First-principles data

Crystal, Symmetry, Case, Theory, Remark, Result
α-cristobalite SiO2(101) with 4.9 single silanols per nm², -, "Cl atom (in a molecule with no bond to the surface; bonded to Hf; one of 2 alike) of intact adsorbed HfCp2Cl2, coverage 0.61 per nm²", r²SCAN+rVV10, -, bond length Cl-Hf 2.39 Å; height above the adsorbate-free surface's top heavy atom 5.0 Å
single interstitial La atom in a-Si₄O₅N₂, -, "charge +2, Fermi level at the gap centre, ⟨lowest-energy site⟩ averaged over the simulation cells", r²SCAN+rVV10 on r²SCAN geometries, not checked against measurements; a learned potential made the glass; charge or spin leaves the guest in some cells, solution energy (against bulk La) -1.46 eV; solution energy (against a free La atom) -5.67 eV
β-Ga₂O₃, No. 12, "Li–Ti complex (Li_Ga–Ti_Ga), most stable configuration of each charge state", HSE06, not checked against measurements, "lowest principal value of the elastic dipole (positive if it expands the crystal) (charge -1, Fermi level at the valence band top) 3.9 eV; middle principal value of the elastic dipole (positive if it expands the crystal) (charge -1, Fermi level at the valence band top) 4.3 eV; highest principal value of the elastic dipole (positive if it expands the crystal) (charge -1, Fermi level at the valence band top) 4.6 eV"
amorphous Ga-Zn mixed oxide with a molar Ga-to-Zn ratio of 1:5, -, "Ga atom (bonded to 4 O at 1.79 to 1.89 Å), melt-quench model no. 4, without defects", HSE06 on r²SCAN geometries, such values missed their lab check; a learned potential made the glass, quadrupole coupling C_Q of ⁷¹Ga -17.9 MHz
amorphous phase of In-Ga-Zn-O with 3:2:1 cation stoichiometry, -, "O atom (bonded to 2 In and 1 Ga; 3.71 Å from the defect) at an O vacancy holding one H (charge +1; as H on metal; the missing O was bonded to 2 In, 1 Ga and 1 Zn; nearest metals Ga at 1.8 Å, Zn at 2.1 Å, In at 2.2 Å, In at 2.5 Å and In at 3.4 Å)", LAK on r²SCAN geometries, such values missed their lab check; a learned potential made the glass, quadrupole coupling C_Q of ¹⁷O 4.09 MHz
Ge on Mo's site in amorphous Mo2C, -, mean over sites, PBEsol on r²SCAN geometries, not checked against measurements; a learned potential made the glass; only 1 site gave a value; sites were chosen for an easy hop of the host's atom, barrier to hop into a neighbouring Mo vacancy 1.21 eV; activation energy of the vacancy hop relative to Mo's own (barrier difference less binding) 0.39 eV
splitting of surface-bound NH₃ into surface-bound NH₂ and H on the iridium (111) surface already carrying 1.2 cyclopentadienyl ligands per square nanometer, -, surface cell area 1.61 nm², RPBE//rev-vdW-DF2, any barrier to entering the layer is left out, energy of the transition state relative to the gas-phase reactant 0.80 eV
hexagonal La2O3, P-3m1, "Sb on La's site, net spin 1 μB at charge +1 and 0 μB at charge 0", HISS, one charge is never the lowest (negative U); the host also self-traps holes; such values missed their lab check, emission width at 0 K (hole capture at charge 0) 0.50 eV